| Compound | Symmetry | System | Method | Remark | Result |
|---|---|---|---|---|---|
| reaction of HF with In(OH)₂(H₂O)–AsH₂ (model compound for InAs) that cleaves the In–As linkage in aqueous solution | - | explicit solvation by 3 further H2O, 1 mol dm⁻³ etchant, mechanism in which the metal first coordinates the new ligand | ωB97M-V/C-PCM//B3LYP-D4 | this method missed its lab check; includes the metal's uptake of water; the metal may hold too few waters | Gibbs free energy change from the separated reactants to the product complex at 25 °C 8.6 kJ/mol |
| zircon (ZrSiO₄) | - | H at an interstitial site (Hᵢ), charge 0, spin 1/2, about C1 symmetry, nucleus: O with 1 H at 0.99 Å, 1 Si at 1.69 Å and 2 Zr at 2.32 to 2.46 Å, 2.32 Å from the atom with the most spin | DD-PBE0 on HSE06 geometries | this charge is never the stable one | isotropic ¹⁷O hyperfine constant A_iso 5.25 MHz; ¹⁷O dipolar hyperfine coupling T (A∥ = a_iso + 2T) -0.95 MHz; CQ(¹⁷O) -5.87 MHz; site spin magnetisation (Voronoi-cell integration) 0.027 electrons |
| amorphous SiOₓ with x = 1.5 (modelled as Si44O66) | - | one N2 molecule | transition-state theory on r2SCAN+rVV10 | not checked against measurements; the glass is a bond-switching model; uncertain by an order of magnitude or more; a real film may be far more permeable; in some cells the top is approximate, as no saddle converged | log10 of the permeation coefficient in mol/(m·s·Pa) (low-pressure limit, 25 °C, median of 5 cells) -32.1; log10 of the permeation coefficient in mol/(m·s·Pa) (low-pressure limit, 200 °C, median of 5 cells) -25.9; log10 of the permeation coefficient in mol/(m·s·Pa) (low-pressure limit, 400 °C, median of 5 cells) -22.7; log10 of the permeation coefficient in mol/(m·s·Pa) (low-pressure limit, 900 °C, median of 5 cells) -19.4 |
| TiC | Fm-3m | interstitial Sn | r2SCAN | not checked against measurements; it pushes an atom of C off its site | E_sol(Sn) vs. bulk Sn 9.60 eV |
| bare amorphous InGaZnO4 | - | one impact of a neutral 25 eV Ar atom, incident along the normal, aimed at a point 0.1 Å from the middle of the widest gap between the top atoms, on a line that passes 1.13 Å from O 1.8 Å below the top and 1.83 Å from Zn 2.4 Å below the top, slab at 0 K | r2SCAN+rVV10 on r2SCAN geometries | not checked against measurements; one trajectory, not a mean; a learned potential made the glass | net energy change of the relaxed slab plus any departed species at rest, relative to the pristine slab and the free projectile 2.15 eV |
| anatase TiO2 | I41/amd | He migration by the interstitial mechanism, path: the lowest for long-range travel, charge 0 | PBEsol | not checked against measurements | migration barrier 0.20 eV; migration volume ΔVm = ∂Em/∂P 1.5 Å^3; dE_m/dε for in-plane biaxial strain, (001) plane (ε > 0 in tension) 25 meV/%; minimum strain derivative of the migration barrier over orientations, uniaxial stress along [100] (tensile strain positive) -9 meV/%; maximum strain derivative of the migration barrier over orientations, uniaxial stress along [100] (tensile strain positive) 30 meV/% |
| ZnTe | F-43m | Ga on the Zn site (Ga_Zn), charge state +1 | HSE06 | - | isotropic on-site force constant of Ga 7.7 eV/Å² |
| Si₀.₅Ge₀.₅(100):OH,H with OH bonded to each dimer Si and H to each dimer Ge, on alternate sides of the row | - | reaction O-H* + ZnEt2 → O-ZnEt* + C2H6 (first ligand exchange), in-plane supercell area 1.22 nm² | transition-state theory on r2SCAN+rVV10 | this method missed its lab check on barriers; one random arrangement of the alloy | log10(rate/s⁻¹) per free site from the gas at 1 Torr, 100 °C 0.6; log10(rate/s⁻¹) per free site from the gas at 1 Torr, 200 °C 0.4; log10(rate/s⁻¹) per free site from the gas at 1 Torr, 300 °C 0.3; log10(rate/s⁻¹) per free site from the gas at 1 Torr, 400 °C 0.3; log10 of the surface reaction rate constant in s⁻¹, starting from the adsorbed state, at 100 °C 3.2; log10 of the surface reaction rate constant in s⁻¹, starting from the adsorbed state, at 200 °C 5.2 |
| *BH₂N(C(CH₃)(NCH₃))(CH₃) → *Me-amd + *BH₂ over Ni(111) | - | Me-amd: N,N'-dimethylacetamidinate | RPBE//rev-vdW-DF2 | a lower, chelated state may have been missed | transition-state energy relative to the adsorbed reactant 0.82 eV |
| reaction Mo((CH3)3CN)2(N(CH3)2)2* → Mo((CH3)3CN)2(N(CH3)2)* + N(CH3)2* on Mo/Si-terminated tetragonal MoSi2(110) | - | - | rev-vdW-DF2 | this method missed its lab check; only an estimate, as no saddle converged | transition-state energy relative to the adsorbed reactant 0.53 eV; transition-state energy relative to the gas-phase reactant -2.66 eV |
| one CO molecule on free-standing monolayer 1H-MoS2 with a hole of one ring (three Mo and three S columns) | - | - | HSE06-D3(BJ) on r2SCAN+rVV10 geometries | r2SCAN+rVV10 missed its lab check on the few such cases measured; the empty sheet may be in a higher spin state; one such state, which may not be the lowest | ΔE_chem vs free gas -2.01 eV |
| InMe3 adsorbed on GaN(0001), with H on three in four of the top Ga atoms | - | associative (non-dissociative) adsorption at 0.95 nm⁻² | rev-vdW-DF2//r2SCAN+rVV10 | not checked against measurements; the slab has an unscreened polarization field; at best metastable, as a reacted form is lower in r2SCAN+rVV10; a bond of the surface opens | adsorption energy E_ads (negative = exothermic) -1.02 eV |
| layered hexagonal (held flat) ZnO with Cd on 25% of the cation sites | - | clamped to the wurtzite phase's (0001) plane at -3% biaxial strain, one quasi-random Zn36Cd12O48 cell | LDA | not checked against measurements | lattice constant a 3.180 Å; lattice constant c 5.641 Å |
| W(CH₃)₄(NH₂)₂ + NH₃ → W(CH₃)₃(NH₂)₃ + CH₄ (gas-phase protonolysis) | - | - | ωB97X-D3(BJ) | - | internuclear separation of the reacting W–C bond in the first reactant 2.14 Å; first-reactant Mayer bond order for the W–C bond that undergoes reaction 1.08; net charge on the W atom in reactant 1 by Hirshfeld partitioning 0.66 e; H–N interatomic distance for the bond undergoing reaction in the second reactant 1.01 Å; Mayer bond order in reactant 2 of the H–N bond involved in the reaction 1.00 |
| zb-Al₀.₇₅Sc₀.₂₅N with 4.17% As on the anion sublattice | - | zero stress, one Al₃₆Sc₁₂N₄₆As₂ special quasirandom structure (SQS) | r2SCAN+rVV10 | - | Q_Bader(Al), mean 2.47 e; Q_Bader(Sc), mean 1.88 e; Q_Bader(N), mean -2.33 e; Q_Bader(As), mean -2.27 e |
| surface-bound CH₃C on the (100) facet of rhodium | - | slab cell with a surface area of 1.16 nm² | rev-vdW-DF2 | a forced packing, past saturation | E_f per adsorbate at 11.2 nm⁻² (average, referenced to CH₄(g) and H₂(g)) 1.80 eV; E_f per adsorbate at 12.0 nm⁻² (average, referenced to CH₄(g) and H₂(g)) 2.14 eV |